First-principles data

Y₃Zn₂Ga (space group P4/mmm, tetragonal); SevenNet-0 (machine-learned potential); bulk modulus K 63 GPa